Pt7Al (space group Fm-3m), cell parameters taken from Ir7Al / HSE06 (remark: doubtful) / DOS within ~0.2 eV of EF: 0.814 states/eV per atom
Ta2Pd (space group P4/nmm) / rMS-RPBEl / DOS within ~0.2 eV of EF: 0.808 states/eV per atom
WAs (space group P4/nmm) / r2SCAN / DOS within ~0.2 eV of EF: 0.459 states/eV per atom / mean carrier speed at the Fermi energy: 6.150 10⁵ m/s
CoAl2 (space group I4/mmm) / optPBE-vdW / DOS within ~0.2 eV of EF: 0.538 states/eV per atom / mean carrier speed at the Fermi energy: 2.980 10⁵ m/s / shear modulus (VRH average): 60.32 GPa / Hill-averaged Young's modulus: 157.9 GPa / elastic modulus C11: 163.9 GPa / elastic modulus C12: 141.7 GPa
Pt5Cu (space group Cmmm) / r2SCAN+SOC / DOS within ~0.2 eV of EF: 0.975 states/eV per atom
Sc3SiC (space group Pm-3m) / GW (G0W0@PBE) / DOS within ~0.2 eV of EF: 0.441 states/eV per atom
Mo4Cu3Pt (space group Cmm2), cell parameters taken from Mo4Ir3Pt / LDA / DOS within ~0.2 eV of EF: 0.695 states/eV per atom
ordered AlP0.5Sb0.5 (space group C2/m), cell parameters taken from Ga2PSb / r2SCAN / DOS within ~0.2 eV of EF: 0.337 states/eV per atom / mean carrier speed at the Fermi energy: 9.348 10⁵ m/s
alpha-VIr, -1.5% axial strain along [100] at fixed cross-section / SG4 (remark: doubtful: the average over energy may be far from the value at the Fermi level itself, and can even change the other way) / DOS within ~0.2 eV of EF: 0.655 states/eV per atom
W3VC4 (space group Pmm2) / LAK / DOS within ~0.2 eV of EF: 0.404 states/eV per atom
CdPt5P (space group P4/mmm) / vdW-DF-C09 / DOS within ~0.2 eV of EF: 0.447 states/eV per atom
TiSn2Se6 (space group C2/m), -3% biaxial strain in the (001) plane, other dimensions held / optB88-vdW / DOS within ~0.2 eV of EF: 0.341 states/eV per atom / strain energy per atom: 14.63 meV per atom / mean in-plane stress σ∥ (positive = tensile): -3.295 GPa
AlB2-type calcium disilicide, pressurized to 5 GPa / PBEsol / DOS within ~0.2 eV of EF: 0.478 states/eV per atom / mean carrier speed at the Fermi energy: 6.390 10⁵ m/s
Pt3Cu2 (space group R-3m), pressurized to 16 GPa / optB86b-vdW / DOS within ~0.2 eV of EF: 0.795 states/eV per atom
Sc3Zn4Si2 (space group P-62m) / LDA / DOS within ~0.2 eV of EF: 0.345 states/eV per atom
Ti2MoAlN2 (space group Imm2) / vdW-DF-cx / DOS within ~0.2 eV of EF: 0.655 states/eV per atom